Computed values

[r²SCAN] Co2ReTi (Fm-3m): volume = 13.1 Å³/atom
[r²SCAN] Ca3LaO4 (Pm-3m): density = 4.53 g/cm³, energy above competing phases = 102 meV/atom, cohesive energy = 5.77 eV/atom, states at Fermi level = 0.20 per eV per atom
[r²SCAN] Ge2O6Sn (P42/mnm), (101) facet: surface energy = 0.96 J/m2
[r²SCAN] SrCaZr2O6 (R-3): net magnetic moment = 0.00 μB/atom